Computed values

r2SCAN+U run on WInO₄ (Cmmm), neutral V_O defect, in the oxygen-rich limit finished: formation enthalpy = 5.10 eV
r2SCAN+rVV10 run on CdBe4Te5 (I-4), neutral Cd vacancy, Cd-rich finished: formation enthalpy = 2.71 eV
r²SCAN run on Ti₄Ca₃SrO₁₂ (Pm), neutral V_Ti defect, in the titanium-rich limit finished: formation enthalpy = 13.68 eV
r2SCAN+U run on monoclinic FeAsO₄, neutral V_O defect, in the oxygen-rich limit finished: formation enthalpy = 2.55 eV